Simulation summary

DFT-PBE run on AlGaNSb (space group Pc, monoclinic) finished: N(E) within ~0.4 eV of EF = 0.117 states/eV per atom
DFT-PBEsol run on Sn (space group Imma, orthorhombic) finished: N(E) within ~0.4 eV of EF = 0.469 states/eV per atom
LAK run on Sn3Si5 (space group Cm), -3.6% uniaxial strain along [100] (remark: doubtful) finished: N(E) within ~0.4 eV of EF = 0.076 states/eV per atom
DFT (LDA) run on iron gallium carbide Fe₃GaC (space group Pm-3m, cubic), no spin (remark: doubtful) finished: N(E) within ~0.4 eV of EF = 1.287 states/eV per atom
DFT-PBE run on Nb₇Co₆ mu phase finished: N(E) within ~0.4 eV of EF = 1.056 states/eV per atom
DFT-PBE run on TiMoSe2Te2 (space group Pm), at 1.5 GPa finished: N(E) within ~0.4 eV of EF = 0.629 states/eV per atom
DFT-PBEsol run on CaMg₉Co₂ intermetallic (space group P6/mmm, hexagonal), -1.6% uniaxial strain along [1-100] finished: N(E) within ~0.4 eV of EF = 0.702 states/eV per atom, strain-induced change in total energy = 0.597 meV/atom, uniaxial stress (tension positive) = -0.516 GPa
DFT-PBEsol run on iron nickel silicide Fe₃NiSi (space group P2₁3, cubic) finished: N(E) within ~0.4 eV of EF = 0.928 states/eV per atom, DOS spin polarization near EF = -27.49 %, maximum local spin moment = 2.126 μB
LDA (VWN) run on RuPd intermetallic (space group P4/mmm, tetragonal) finished: N(E) within ~0.4 eV of EF = 1.477 states/eV per atom
DFT-PBE run on ordered Hf₀.₇₅Ti₀.₂₅N (space group P2₁/m, monoclinic), +2.4% biaxial strain in the (100) plane, other dimensions held finished: N(E) within ~0.4 eV of EF = 0.339 states/eV per atom
DFT (LDA) run on NbWTi2O8 (space group Immm), +3% uniaxial strain along [100] finished: N(E) within ~0.4 eV of EF = 0.554 states/eV per atom, strain-induced change in total energy = 8.154 meV/atom, uniaxial stress (tension positive) = 8.191 GPa
PW91 run on TiWTa2 (space group C2/c) finished: N(E) within ~0.4 eV of EF = 1.262 states/eV per atom
r2SCAN+D3(BJ) run on gallium tantalum telluride GaTaTe₄ (space group P2/m, monoclinic) finished: N(E) within ~0.4 eV of EF = 0.462 states/eV per atom
SCAN run on In3Ag5O4 (space group Cmmm) finished: N(E) within ~0.4 eV of EF = 0.165 states/eV per atom
DFT-PBEsol run on LiPdGaH6 (space group P-31c) finished: N(E) within ~0.4 eV of EF = 0.129 states/eV per atom
DFT (LDA) run on barium lanthanum iron oxide Ba₂LaFe₃O₉ (space group P-3m1, trigonal), at 5 GPa finished: N(E) within ~0.4 eV of EF = 0.340 states/eV per atom, DOS spin polarization near EF = -48.74 %, maximum local spin moment = 2.539 μB
DFT-PBE run on TiMo₂Ni₉ intermetallic (space group R3m, rhombohedral), -1% uniaxial strain along [0001] finished: N(E) within ~0.4 eV of EF = 0.900 states/eV per atom
DFT-PBE run on hafnium zirconium niobium oxide HfZr₂NbO₈ (space group Pmm2, orthorhombic), -0.8% uniaxial strain along [001] (remark: doubtful) finished: N(E) within ~0.4 eV of EF = 0.259 states/eV per atom
DFT-PBE run on hafnium zirconium titanium nitride Hf₃Zr₂TiN₆ (space group C2/m, monoclinic), +3.6% uniaxial strain along [001] finished: N(E) within ~0.4 eV of EF = 0.326 states/eV per atom
PBE+D3(BJ) run on ordered TiS₀.₅Se₁.₅ (space group P-3m1, trigonal), P-3m1 order with 12% unlike pairs finished: N(E) within ~0.4 eV of EF = 0.312 states/eV per atom, energy relative to the P3m1 ordering = 0.406 meV/atom
DFT-PBEsol run on ZrCo₆Ge₃Si₃ (space group P-6m2, hexagonal), -1% biaxial strain in the (0001) plane finished: N(E) within ~0.4 eV of EF = 0.674 states/eV per atom, strain-induced change in total energy = 3.055 meV/atom, average in-plane stress (σxx + σyy)/2 (tensile > 0) = -4.131 GPa
rev-vdW-DF2 run on Pb₆C₅Ge (space group P3m1, trigonal) finished: N(E) within ~0.4 eV of EF = 0.229 states/eV per atom
PW91 run on ordered WSnSe₀.₅Te₃.₅ (space group P3m1, trigonal) finished: N(E) within ~0.4 eV of EF = 0.407 states/eV per atom
DFT-PBEsol run on NbSn₃S₇Se (space group P3m1, trigonal) (remark: doubtful) finished: N(E) within ~0.4 eV of EF = 0.351 states/eV per atom